compound & space group & case & method & remark & result \\
\hline
trigonal Te & P3121 & interstitial Na & DD-RSH-CAM & - & distance from the Na atom to its nearest neighbour, Te (charge +1) 2.95 Å \\
rhombohedral GeTe & - & $\mathrm{Na_{i}}$ & r2SCAN+rVV10 & this charge state isn't settled & distance from the Na atom to its nearest neighbour, Te (charge -1) 2.79 Å \\